Simulation summary

At the PBEsol level, Sr2ZnN2 (strontium zinc nitride) in #139 (remark: doubtful) shows a static ε_r of 17.3.

At the PBEsol level, hexagonal yttrium monoaluminate shows a static ε_r of 15.7. When YAlO3 (Pnma) is measured, the static permittivity is 16 (298 K).